DFT results

Calculations on Ti2TaN3 (I4/mmm) with LDA yield a DOS within ~0.2 eV of E_F of 0.406 states/eV per atom.